Simulation summary

## YFeSi3 (Cmmm)
DFT-r2SCAN results
remark: With all its spins parallel, the crystal lies 9.0 meV per spin above this order in r2SCAN, which is far less than in the model. So its spins don't follow the model, and none of these values can be relied on
Weiss temperature θ_W: -14 K

## Mn2SiB2 (Cmmm)
DFT-r2SCAN results
Weiss temperature θ_W: -44 K
lowest spin-wave speed c_min: 50 km/s

## Pd2RuO6 (P42/mnm)
DFT-r2SCAN results
Weiss temperature θ_W: 11 K

## CoNiSb (P4/nmm)
DFT-r2SCAN results
remark: With all its spins parallel, the crystal lies 22 meV per spin above this order in r2SCAN, which is far less than in the model. So its spins don't follow the model, and none of these values can be relied on
Weiss temperature θ_W: -183 K

## TaCoIr (P63/mmc)
DFT-r2SCAN results
remark: With all its spins parallel, the crystal lies 4.4 meV per spin above this order in r2SCAN, which is far less than in the model. So its spins don't follow the model, and none of these values can be relied on
Weiss temperature θ_W: 74 K

## Ti2PdAu (P4/mmm)
DFT-r2SCAN results
Weiss temperature θ_W: 274 K

## Ti5Zn2Sn (I4/mmm)
DFT-r2SCAN results
Weiss temperature θ_W: 35 K

## La2Co2Ga2N (C2/m)
DFT-r2SCAN results
remark: With all its spins parallel, the crystal lies 6.1 meV per spin above this order in r2SCAN, which is far less than in the model. So its spins don't follow the model, and none of these values can be relied on
Weiss temperature θ_W: 109 K